Computed values

Crystal, Space group, System, Method, Remark, Defect formation enthalpy ΔH_f [eV]
YNi4Ga6, "P-6m2, #187", "V_Ga^0 center (12-fold site), 33-atom cell, from the pure elements", BEEF-vdW, doubtful: it includes the strain energy of another functional's geometry, 1.6
Cr2NiB2, "P4/mbm, #127", "B_Ni^0 center, 40-atom cell, from the pure elements", MACE-MPA-0 (machine-learned potential), -, 0.8
Ti3Nb3Si4, "Amm2, #38", "V_Ti^0 center (6-fold site), 30-atom cell, from the pure elements", WC, doubtful: it includes the strain energy of another functional's geometry, 3.9
GdCu2O4, "I41/a, #88", "V_Gd^0 center, 28-atom cell, from the pure elements", r2SCAN meta-GGA, -, 11.3
Hf2Pd, "Fd-3m, #227", "V_Hf^0 center (6-fold site), 24-atom cell, Pd-rich", r²SCAN+SOC, -, 2.1
SrIr2GaSn, "P4/nmm, #129", "C_i^0 center, 30-atom cell, from the pure elements", DFT-LDA, doubtful: it includes the strain energy of another functional's geometry, 1.8
Nb3Se2, -, "neutral Nb vacancy (10-fold site) in a sheet, 45-atom cell, Nb-rich", SevenNet-l3i5 (machine-learned potential), -, 2.4
ScTi2PtN, "I4/mcm, #140", "V_Pt^0 center, 30-atom cell, from the pure elements", DFT (PBEsol), -, 4.2
K2SiH6, "Fm-3m, #225", "V_Si^0 center, 36-atom cell, from the pure elements", HSE06 hybrid DFT, -, 1.8
Ti5Ge2Sb, "I4/mcm, #140", "Ge_Ti^0 center (11-fold site), 32-atom cell, from the pure elements", r²SCAN+D3(BJ)-ATM, -, 1.9
Zr2Pt3NiSi4, P-4m2, "neutral Si vacancy (site 2 of 3), 40-atom cell, from the pure elements", WC, doubtful: it includes the strain energy of another functional's geometry, 2.1
In5AlN6, "P3m1, #156", "Al_In^0 center (site 2 of 5), 36-atom cell, from the pure elements", DFT (PBEsol), -, -2.8